{"compound": "interstitial O near the interface of amorphous Al2O3 on amorphous InGa3Zn2O8", "system": "1.6 Å into the amorphous InGa3Zn2O8 from interface 2, bonded to 1 O at charge +2, bonded to 2 Ga + 1 Zn at charge -2", "method": "DFT (r2SCAN)", "remark": "one site in one model; shallow levels aren't counted; includes a wider rearrangement of the stack", "stable charge with the Fermi level at the VBM of amorphous InGa3Zn2O8 [e]": 2, "stable charge with the Fermi level at the CBM of amorphous InGa3Zn2O8 [e]": -2}
{"compound": "magnesium substituting for gallium together with added hydrogen near the amorphous HfO2/amorphous InGa3Zn2O8 interface", "system": "2.9 Å deep in a-InGa3Zn2O8, measured from interface 1", "method": "TASK", "remark": "one site in one model; shallow levels aren't counted", "stable charge with the Fermi level at the VBM of amorphous InGa3Zn2O8 [e]": 2, "stable charge with the Fermi level at the CBM of amorphous InGa3Zn2O8 [e]": 0.00}